Calculated properties

| Compound | Case | Theory | Remark | Result |
|---|---|---|---|---|
| free-standing (001) slab of polar orthorhombic (Pca21) Hf$_{0.5}$Zr$_{0.5}$O$_2$ with 6 cation layers | polar axis c, Hf and Zr in alternate planes, with 1 × (O added as a peroxide) on each face per 26 Å² cell, faces named by its polarization as cut | r2SCAN+rVV10 | not checked against measurements; the film left that phase as it relaxed, and what it became depends on the search | average Bader charge on the cations of cation plane 1, counting from the surface with positive polarization charge 2.62 e; average Bader charge on the cations of cation plane 2, counting from the surface with positive polarization charge 2.66 e; average Bader charge on the cations of cation plane 3, counting from the surface with positive polarization charge 2.66 e; average Bader charge on the cations of cation plane 4, counting from the surface with positive polarization charge 2.66 e; average Bader charge on the cations of cation plane 5, counting from the surface with positive polarization charge 2.66 e; average Bader charge on the cations of cation plane 6, counting from the surface with positive polarization charge 2.62 e |
| vacuum-separated ZrO$_2$ (112) slab containing 8 cation planes and constructed from the tetragonal structure (space group P42/nmc) | surface cell repeated 2 by 1, nothing adsorbed, indexed using cell edges of 3.6, 3.6 and 5.2 Å | r2SCAN+rVV10 | not checked against measurements; it may have no barrier to the lower form; only metastable | average Bader charge on the cations of cation plane 1, counting inwards from the surface (mean of the two sides) 2.60 e; average Bader charge on the cations of cation plane 2, counting inwards from the surface (mean of the two sides) 2.66 e; average Bader charge on the cations of cation plane 3, counting inwards from the surface (mean of the two sides) 2.69 e; average Bader charge on the cations of cation plane 4, counting inwards from the surface (mean of the two sides) 2.69 e |
| a free-standing (100) film of 6 cation layers cut from tetragonal (P42/nmc) HfO2 | indexed on a 3.6 × 3.6 × 5.2 Å cell, bare | r2SCAN+rVV10 | not checked against measurements; the film left that phase as it relaxed, and what it became depends on the search | average Bader charge on the cations of cation plane 1, counting inwards from the surface (mean of the two sides) 2.60 e; average Bader charge on the cations of cation plane 2, counting inwards from the surface (mean of the two sides) 2.63 e; average Bader charge on the cations of cation plane 3, counting inwards from the surface (mean of the two sides) 2.64 e |